According to DFT-r2SCAN, HfNb3In10 (Amm2, no. 38) has a bulk modulus of 95 GPa.

At the DFT-r2SCAN level, Al23Ge6MoO48 (Pm, no. 6) (remark: the magnetic order is undecided) shows a magnetic moment of 0.04 μB/atom.